Calculated properties

According to DFT (PBE), the (010) surface plane of Y2HfGeO7 (space group #8) (d_slab = 13.9 Å) has an E_vac − E_VBM of 5.64 eV. At the r2SCAN meta-GGA level, the (110) surface plane of cadmium (space group #139) (d_slab = 13.6 Å) shows a workfunction of 3.92 eV. Experimentally, Cd (P63/mmc) has a work function of 4 eV (photoelectric). At the PW91 level, Cl substituting for Se in a sheet of BiSbSeTe2 (1 in 4) (remark: doubtful) shows a total spin magnetic moment of the cell of 0.012 μB and a largest single-site spin moment (m_max) of 0.002 μB. According to MACE-MPA-0 (machine-learned potential), the (100) surface plane of argutite (germanium dioxide) (d_slab = 15.6 Å) has an E_surf of 0.89 J m⁻². At the r2SCAN meta-GGA level, the (11-20) surface plane of ordered In0.5Al0.5N (space group #160) (d_slab = 5.0 Å) shows an average nearest-neighbor distance ⟨dNN⟩ of 1.891 angstrom, a height difference between the highest and lowest nuclei in the film of 3.609 angstrom and a minimum distance between any two atoms of 1.800 angstrom. According to SCAN, the (001) surface plane of rock salt ytterbium monosulfide (d_slab = 14.1 Å) (remark: 4f levels left out) has a theoretical lowest direct band-gap energy E_dir of 2.276 eV. According to MACE-MPA-0+D3(BJ) (machine-learned potential), ZrBr2Cl2 (space group P2) has a ZrCl4–ZrBr4 mixing energy (P2/c endmembers as reference) of -0.962 meV atom⁻¹. According to r2SCAN meta-GGA, a neutral Nb antisite on the Mo site in NbMoC2 (space group #164) (36 atoms per supercell) has a DOS near EF (about ±0.4 eV) of 0.559 states/eV per atom.